Simulation summary

1. Al (110)/BaCu2Se2 (100) interface, lattice match 2: r2SCAN+rVV10 with HSE06 band edges (remark: this method failed a lab check: a barrier's change between two metals on one substrate) Ec − EF at the interface 0.734 eV, EF − Ev at the interface 0.955 eV
2. Sr2Ge (010)/SiC2N4 (111): r2SCAN+rVV10 smallest cross-interface atomic separation 2.29 Å, dipole potential step across the interface -0.636 eV
3. SnTe (100)/Ba2SnO4 (001): r2SCAN+rVV10 work of separation (WoS) 0.535 J m⁻², smallest cross-interface atomic separation 2.08 Å, dipole potential step across the interface 1.69 eV
4. Ag (100)/Sr2Ta2O7 (010) interface, lattice match 2: r2SCAN+rVV10 with HSE06 band edges (remark: this method failed a lab check: a barrier's change between two metals on one substrate) Ec − EF at the interface 0.129 eV, EF − Ev at the interface 4.23 eV
5. Ca5As4P4 in C2/m: HSE06 calculated minimum direct energy gap 1.72 eV, calculated Eg (with SOC) 1.67 eV
6. HoAs (100)/TbAs (100): r2SCAN+rVV10 work of separation (WoS) 1.87 J m⁻², smallest cross-interface atomic separation 2.88 Å, contact potential difference 0.0650 eV
7. 1L GeS supported on Mo (110): r2SCAN+rVV10 with HSE06 band edges (remark: the sheet didn't stay whole; this method failed a lab check: a barrier's change between two contacts, against spectra) Ec − EF at the interface 1.03 eV, EF − Ev at the interface 1.37 eV
8. P4mm PbTiO3(210) on R-3m KLaS2(10-14): r2SCAN+rVV10 work of separation (WoS) 1.18 J m⁻², smallest cross-interface atomic separation 2.45 Å, dipole potential step across the interface 0.241 eV
9. cubic TaN (100)/PtSi (100): r2SCAN+rVV10 work of separation (WoS) 3.14 J m⁻², smallest cross-interface atomic separation 2.52 Å, contact potential difference -1.79 eV
10. Ba5Nb4O15 (0001)/BaMg2Sb2 (0001): r2SCAN+rVV10 work of separation (WoS) 0.680 J m⁻², smallest cross-interface atomic separation 2.08 Å, dipole potential step across the interface -2.54 eV
11. AlSb (110)/InAs (110): r2SCAN+rVV10 work of separation (WoS) 1.52 J m⁻², smallest cross-interface atomic separation 2.45 Å, dipole potential step across the interface 0.0537 eV
12. P63/mmc C(0001) on Pbcm CaNb2O4(011): r2SCAN+rVV10 with HSE06 band edges (remark: this method failed a lab check: a barrier's change between two metals on one substrate) Ec − EF at the interface 1.61 eV, EF − Ev at the interface 0.486 eV
13. junction between ZnxCd1−xSe (x = 0.1875) and Hg0.125Cd0.5Mg0.375S0.4375Se0.5625 (substrate: Zn0.25Cd0.75Se(001)): HSE06 + SOC CBO (Hg0.125Cd0.5Mg0.375S0.4375Se0.5625 relative to Zn0.1875Cd0.8125Se) 0.171 eV, VBO (Zn0.1875Cd0.8125Se relative to Hg0.125Cd0.5Mg0.375S0.4375Se0.5625) 0.310 eV, calculated band gap of Zn0.1875Cd0.8125Se 1.49 eV, calculated band gap of Hg0.125Cd0.5Mg0.375S0.4375Se0.5625 1.97 eV
14. R3m GeTe(11-20) on R-3c NaNO3(10-14): r2SCAN+rVV10 work of separation (WoS) 0.229 J m⁻², smallest cross-interface atomic separation 2.87 Å, dipole potential step across the interface 0.119 eV
15. P6422 TaSi2(0001) on P3221 SiO2(10-10): r2SCAN+rVV10 smallest cross-interface atomic separation 1.67 Å
16. La2O2Te (103) on a BaAgP (0001) substrate: r2SCAN+rVV10 with HSE06 band edges VBO (La2O2Te relative to BaAgP) -2.39 eV, CBO (La2O2Te relative to BaAgP) -0.512 eV